Calculated properties

Crystal  Symmetry  Case  Functional  Result
Fe₃MoSi₂  P4/mmm  ε_[001] = +1.6%, uniaxial  vdW-DF-C09  electronic DOS in a window of about ±0.2 eV centered on the Fermi energy 0.628 states/eV per atom; E(ε) − E(0) 3.064 meV per atom; uniaxial stress (+ tensile, − compressive) 4.791 GPa
CrB-type niobium monoboride  Cmcm  ε_biax = +4.5% in the (010) plane  DFT-PBEsol  electronic DOS in a window of about ±0.2 eV centered on the Fermi energy 0.237 states/eV per atom; ⟨vF⟩ 5.231 10⁵ m/s; E(ε) − E(0) 82.77 meV per atom; mean biaxial stress (tension positive) 24.30 GPa
Sn2InN  R-3m  -  HSE12s  electronic DOS in a window of about ±0.2 eV centered on the Fermi energy 0.302 states/eV per atom; ⟨vF⟩ 11.06 10⁵ m/s
Sr2Ag3Al  Cm  on the lattice of Sr2Zn3Al  N12  electronic DOS in a window of about ±0.2 eV centered on the Fermi energy 0.594 states/eV per atom